MoSTe, freestanding sheet, bilayer, 180° twist, Te on top of S; DFT-LDA (remark: doubtful); ionization energy: 6.1 eV
Mg2ZnCdTe4 (P-4m2), 1 + 1 superlattice; DFT (PBEsol); ΔHf: -0.6 eV per atom
TaSTe, sheet, two layers, turned 180°, S over S; DFT-LDA (remark: doubtful); vacuum work function: 4.4 eV
Mg2SeTe (P4/mmm, #123), (1,1) superlattice; PBEsol+SOC; conduction-band effective mass: 0.24 m0
Ag2AuCu4Sn (P3m1, #156), (1,1) superlattice; PBE+D3(BJ)+SOC; N(E) within ~0.4 eV of EF: 0.317 states/eV per atom
BrPZn2, freestanding sheet, bilayer, parallel stacking, Br over Br; hybrid DFT (HSE06) (remark: doubtful); EA: 3.8 eV
CsSnP (P63mc); DFT (r2SCAN); mass per unit volume: 4.616 g/cm3; mean NN distance: 2.935 Å; lattice constant a: 4.096 Å; c-axis lattice parameter: 13.99 Å; mean separation ⟨d⟩ between cesium and its 3 closest neighbors: 3.473 Å
CrFeTe2 (Pmmn, #59), (2,2) superlattice; DFT (PBEsol); net magnetic moment μ: 1.3 Bohr magnetons per atom
BGaO8P2 (P-4, #81), (2,2) superlattice; DFT (PBEsol); calculated band gap: 5.0 eV
AlCd2Cu2InMn2 (P4mm, #99), (2,2) superlattice; DFT (PBEsol); mass per unit volume: 8.230 g/cm3; mean NN distance: 2.687 Å; lattice constant a: 2.921 Å; c-axis lattice parameter: 28.55 Å; mean separation ⟨d⟩ between aluminum and its 12 closest neighbors: 2.677 Å; mean separation ⟨d⟩ between indium and its 12 closest neighbors: 2.830 Å
TiW2 (Fmmm, #69); DFT (PBE); ΔHf: 0.0 eV per atom
GaSe, sheet; PBE+D3(BJ); ΔHf: -0.5 eV per atom
Co2GeRu2SiZn2 (P-4m2, #115), (1,1) superlattice; DFT (r2SCAN) (remark: doubtful: it includes the strain energy of another functional's geometry); ΔHf: -0.2 eV per atom
InN2P, freestanding sheet; PBE+D3(BJ); lattice constant a: 2.993 Å; mean NN distance: 1.812 Å; thickness excluding van der Waals radii: 3.722 Å
BiScSe2Te, freestanding sheet, bilayer, 0° twist, Te atop Se; DFT-LDA; bilayer E_bind per unit area: 0.163 J/m²
Bi2Te3, freestanding sheet, bilayer, parallel stacking, Te over Te; r²SCAN+D3(BJ); ionization energy: 5.3 eV
YTaO4 (P21); PW91; harmonic mean of the directional hole effective masses: 1.868 m0
AlAs4GaIn2 (Pm, #6), (3,3) superlattice; DFT (PBEsol); mass per unit volume: 5.141 g/cm3; mean NN distance: 2.495 Å; lattice constant a: 7.164 Å; cell length b: 4.142 Å; c-axis lattice parameter: 20.44 Å; interaxial angle β in the conventional cell: 90.00 °
BaSrZr2O6 (Pmma), 2 + 2 superlattice; DFT (PBE); mean separation ⟨d⟩ between strontium and its 12 closest neighbors: 2.952 Å
ZrVRe (Imma); DFT (PBE); N(E) within ~0.4 eV of EF: 0.670 states/eV per atom
TaN (I41md); DFT (PBE); conduction-band effective mass: 0.46 m0
CdMg3Se2S2 (Cm), 1 + 1 superlattice; DFT (PBEsol); calculated band gap: 2.1 eV
CSi3Sn2 (Cm, #8); DFT (PBEsol); mean separation ⟨d⟩ between carbon and its 4 closest neighbors: 2.009 Å
AlAs2GaSc2V2 (P21, #4), (2,2) superlattice; PET-OMAD-S (machine-learned potential); VRH shear modulus G: 51.53 GPa; isotropic Young's modulus in the Voigt–Reuss–Hill (VRH) scheme: 134.3 GPa